Within scalar-relativistic r2SCAN, the Zr + Xe system (two neutral atoms in free space) (lowest electronic state found, spin-unrestricted) (remark: spin-contaminated, so the true ground state's may differ) is found to have a net number of unpaired spins at a separation of 0.6 Å of 0.00, a net number of unpaired spins at a separation of 1.5 Å of 0.00, a net number of unpaired spins at a separation of 1.6 Å of 0.00, a net number of unpaired spins at a separation of 1.8 Å of 2 and a net number of unpaired spins at a separation of 2 Å of 2.